Calculated properties

1. wurtzite GaN (space group P63mc), Mg on Ga's site next to Mn on Ga's site, charge 0, spin 3/2, about Cs symmetry, nucleus: Ga with 4 N at 1.90 to 2.01 Å, 3.23 Å from the atom with the most spin, mean of 2 alike: DD-PBE0 on HSE06 geometries (remark: the isotropic part lacks core polarization) isotropic hf interaction constant a of ⁶⁹Ga 25.9 MHz, anisotropic part (A∥ − a_iso)/2 of the ⁶⁹Ga hyperfine interaction 1.58 MHz